Calculations on a stack of α-In2Se3 (fourfold side down), α-In2Se3 (fourfold side down) and α-In2Se3 (fourfold side up) (bottom to top) in AbBcA CaAbC BaCcB stacking (registry given bottom first, anions in caps) with optB86b-vdW (remark: not checked against measurements; rough, as the gap is nearly or fully closed) yield a vertical distance between the adjacent surface atomic planes of layers 1 and 2, counted from the bottom of 3.038 angstrom and a vertical distance between the adjacent surface atomic planes of layers 2 and 3, counted from the bottom of 2.913 angstrom. With transition-state theory on rev-vdW-DF2//r²SCAN+rVV10, we obtain for tetrakis(dimethylamido)hafnium adsorbed on a full inhibitor layer of aniline (bound by aniline → C6H6N* + ½ H2; 1.9 per nm²) on bare ruthenium(0001) (simulation cell cross-section 1.57 nm²) (remark: not checked against measurements; with estimated vibrations) a decadic logarithm of the molecular desorption rate constant in s⁻¹ at 150 °C of 12.0. Calculations on the Cl-decorated Σ5(001) twist GB in fcc-Rh (1.38 solutes per nm² of boundary) with RPBE (remark: the same calculation in r2SCAN missed its lab check) yield a segregation energy at the most stable site, relative to the most stable site in bulk Rh (negative = bound) of -1.39 eV. Calculations on gaseous ScCl3(PH3) (name: trichloro(phosphine)scandium) with binary-encounter-Bethe (BEB) theory on Hartree-Fock orbitals with an ωB97M-V threshold (remark: not checked against measurements; Hartree-Fock's electronic state may differ from DFT's) yield a total electron impact ionisation cross-section at 100 eV of 16.0 Å², a total electron impact ionisation cross-section at 200 eV of 12.3 Å², a total electron impact ionisation cross-section at 500 eV of 7.08 Å² and a total electron impact ionisation cross-section at 1000 eV of 4.25 Å². With RPBE, we obtain for H at the Σ7 (321)/[-111] symmetric tilt GB in bcc Mo (one solute per 0.93 nm² of boundary area) (remark: the same calculation in r2SCAN missed its lab check) a solute trapping energy at the most stable trap site relative to an interstitial site in bulk Mo, negative if trapped of -0.76 eV. Calculations on interstitial As in alpha-Ga2O3 in R-3c with DD-RSH-CAM (remark: a lower state may be missing; a charge may not be stable; a further charge may be stable; this method missed its lab check) yield a lowest thermodynamically stable charge state of -1 e. With optB88-vdW//rev-vdW-DF2, we obtain for Ni(111) with adsorbed CH3C(O)NC (remark: the same calculation in rev-vdW-DF2 missed its lab check) an E_form using CH4, NH3, H2O and H2 gases as references of 3.30 eV. With CCSD(T)//ωB97X-D3(BJ), we obtain for the gas-phase dissociative electron attachment e⁻ + SiH2Me2 → SiH2Me + CH3⁻ (remark: not checked against measurements) a thermodynamic energy threshold E_thr at 0 K of 3.76 eV. With transition-state theory on ωB97M-V//r²SCAN+rVV10, we obtain for the reaction O-H* + Hf(NMe2)4 → O-Hf(NMe2)3* + HNMe2 (Hf(NMe2)4 = tetrakis(dimethylamido)hafnium) at a full inhibitor layer of hexanethiol (bound by HexSH + OH* → C6H13S* + H2O; 4.2 per nm²), less one molecule per cell, on a-HfO2 slab with 6.7 surface OH per nm² (1.19 nm² supercell, gas pressure 10 Pa) (remark: not checked against measurements; an unconfirmed saddle; one patch of a glass that a learned potential made; with estimated vibrations) a log10 of the surface reaction rate constant relative to the adsorbed state, k in s⁻¹, T = 250 °C of -3.5. With r²SCAN+rVV10//rev-vdW-DF2, we obtain for CHOH* → COH* + H* on the Mo/N-terminated β-Mo2N(001) surface (remark: not checked against measurements; the program warned about an electronic state) a reaction energy relative to isolated adsorbed species, without coadsorbate interactions of -0.45 eV. With HSE06 (relaxed in HSE06), we obtain for an interstitial H2 molecule in amorphous In-Ga-Zn oxide (In:Ga:Zn = 3:1:2) (average over sites adjacent to voids) (remark: a learned potential made the glass; not checked against measurements) a lowest single-hop Ea (H2 → metal–H + OH, q = 0) of 0.57 eV and a minimum Ea for one intersite jump of H2 (q = 0) of 0.94 eV. Calculations on the first transition structure for hydrolytic Si–O bond scission aided by H2SO4 in Si(OSiH3)(OH)2-OSiH3 (a molecular model of SiO2) in aqueous medium (3 further explicit waters, etchant at 1 mol/L, its parts already together, associative path; at this point: Si-O forms) with ωB97M-V/SMD//B3LYP-D4 yield a Wiberg bond order between the central Si and the leaving O of 0.63, an intrinsic atomic orbital partial charge on the central silicon atom of 1.90 e, a q_IAO(leaving O) of -1.01 e and a Wiberg index of the developing Si···O bond of 0.21. With r²SCAN+rVV10, we obtain for the reaction O-H* + Ru(EtCp)2 → O-Ru(EtCp)* + EtCpH (Ru(EtCp)2 = bis(ethylcyclopentadienyl)ruthenium) at a full inhibitor layer of hexamethyldisilazane (bound by SiMe3(NHSiMe3) + H* → SiC3H9* + SiC3H11N; 0.7 per nm²) on methylated amorphous SiO2 as a model for SiOCH, with 2.8 Si–CH3 nm⁻² and 1.4 OH nm⁻² (simulation cell cross-section 1.45 nm²) (remark: one patch of a glass that a learned potential made; the slab may have a lower form) a partial charge of the reacting O atom at the transition state from Bader analysis of -1.45 e, a partial charge of the reacting H atom at the transition state from Bader analysis of 0.42 e, a partial charge of the reacting Ru atom at the transition state from Bader analysis of 0.79 e and a partial charge of the reacting C atom at the transition state from Bader analysis of -0.19 e. Calculations on interstitial H near the a-HfO2/a-Al2O3 interface (0.8 Å from interface 2 in a-Al2O3, bonded to 1 O for q = +1 and to 2 Hf for q = -1) with HSE06 (remark: one site in one model; a metastable level; the H stays a proton, with its electrons on the stack's own atoms; not converged with the cell's size; a charge may be bound only by the small cell; this method missed its lab check; includes rebonding) yield a vertical trap level ET − EV(a-HfO2) for charge -1 → 0 of -0.04 eV, a relaxation energy after the vertical transition from charge -1 to 0 of 1.82 eV and a 1D configuration coordinate offset ΔQ, charge states 0/-1 of 7.4 amu^½ Å. With r2SCAN, we obtain for an H atom (neighbours Ga at 1.62 Å (which has 3 O); nearest O at 2.58 and 2.60 Å) at an O vacancy holding one H (charge 0; as H on metal; the missing O was bonded to 1 In and 3 Ga; nearest metals Ga at 1.7 Å, In at 2.2 Å, Ga at 2.3 Å, Ga at 2.4 Å and Ga at 3.0 Å) in amorphous mixed oxide of indium, gallium and zinc in the atomic proportions 1:3:2 (remark: not checked against measurements; a learned potential made the glass; this form is never the stable one in HSE06) a ¹H Fermi contact hyperfine coupling of 95 MHz, a principal hyperfine parameter Aii of ¹H (smallest in magnitude) of 89.0 MHz, an intermediate-magnitude principal value of the ¹H hyperfine tensor of 90.0 MHz and a strongest principal hyperfine coupling to the hydrogen-1 nucleus of 105 MHz. With ωB97M-V//ωB97X-D3(BJ), we obtain for dissociative electron ionisation of an isolated GeHFCl molecule into GeHF⁺, atomic chlorine and 2 outgoing electrons (remark: not checked against measurements) a thermodynamic energy threshold E_thr at 0 K of 12.25 eV. Calculations on low-density amorphous InGaZnO4 (4.75 g/cm³) with an O vacancy (model 8 (168 atoms/cell), Fermi level at EC, reservoir ½O2) with HISS (remark: a learned potential made the glass; not checked against measurements; corrected for the glass's own relaxation) yield a formation energy at the most stable site in charge state +2 of 3.62 eV. With r²SCAN-D4/SMD//B3LYP-D4, we obtain for the aqueous cleavage of the Si-O bond of Si(OSi(OH)3)(OH)2-OSi(OH)3 (a cluster model of SiO2) by HF with H3O⁺ (1 M pre-complexed etchant, +3 explicit H2O, associative route) (remark: this method missed its lab check) a free energy of activation ΔG_act (25 °C, max. rise from reactants or any prior minimum) of 47.1 kJ/mol and a log₁₀(k_TST/s⁻¹) per bond (25 °C, [preassociated etchant] = 1 M) of 4.5. Calculations on the gas-phase reaction Mo(MeCp)(CO)2(NO) + Si(NH2)4 → Mo(NH2)(CO)2(NO) + Si(NH2)3(cyclo[C(CH3)CHCHCHCH]) (second reactant: a molecular model of an amino group; surface modeled: silicon nitride) with ωB97X-D3(BJ) (remark: another of the model's groups binds in the highest saddle, which may lie too low) yield an entropy change at 298 K and 1 bar from the separated reactants to the singlet activated complex of step 1 of 2 of -224.4 J/(mol K) and a zero-point energy contribution to the transition-state enthalpy relative to the separated reactants (singlet pathway, step 1 of 2) of 13.3 kJ/mol. With r²SCAN+rVV10, we obtain for GaMe3 adsorbed on amorphous Si2N2O with 1.7 NH2, 3.4 OH and 3.4 NH per nm² (non-dissociative adsorption, θ = 0.85 nm⁻²) (remark: one small patch, and a learned potential made the glass; the surface is metastable, as it has a lower form) a closest bonding distance of adsorbate Ga to surface O of 2.16 angstrom and a largest-magnitude change in Ga-C bond length on adsorption (signed) of 0.024 angstrom. Calculations on a two-atom system of uncharged Si and Y in free space (lowest-energy electronic solution found, classical scattering integral over the repulsive part of the pair potential, energy as ECM) with scalar-relativistic PBE0 (remark: not checked against measurements) yield a σMT(E = 100 eV) of 3.93 Å², a σMT(E = 300 eV) of 2.27 Å², a σMT(E = 1000 eV) of 1.07 Å² and a σMT(E = 3000 eV) of 0.505 Å². Calculations on an ordered monolayer of the phosphonic acid C4H11O3P (R-PO(OH)2 → RPO3H* + ½ H2, R = butyl) on bare Cu(100) (4.51 molecules per nm², 2 per cell) with rev-vdW-DF2 (remark: not checked against measurements) yield a SAM formation energy per molecule vs the unfunctionalized surface and gas-phase precursor (negative if exothermic) of -1.98 eV, a grafting energy per unit area from the vapour onto the ungrafted surface (negative = favourable) of -8.9 eV/nm² and a φ (uncoated substrate) of 4.81 eV. With PBEsol ΔSCF on r²SCAN+rVV10 geometries, we obtain for a C atom (in C2H5; bonded to 2 H and C, and to Al of the surface; one of 2 alike) of reacted AlEt3 (split into C2H5Al (on O) and 2 × C2H5 (on Al)) on clean α-Al2O3(0001) slab (surface concentration Γ = 0.73 nm⁻²) (remark: its lab check passed, but had no case like this; other products may be lower) an EB(C 1s) (adsorbate-free surface E_vac = 0, calibrated to one experimental line) of 287.75 eV. Calculations on polar orthorhombic Pca2₁ Hf0.5Zr0.5O2 with La on an Hf site paired with a vacant O site at the 180° domain wall on (100) (tetragonal pattern preserved, polar layers aligned, layered cation ordering along c, charge state +1, defect at (0, 0, 0) and (0.25, -0.25, -0.25) in the nonpolar parent cell, 3-fold coordinated O site, one defect per 51 Å² of wall area) with PBEsol on r²SCAN+rVV10 geometries (remark: not checked against measurements; uncorrected for its images' field, which can attract the wall) yield an abs(E_domain 1 − E_domain 2) of the defect of 0.707 eV.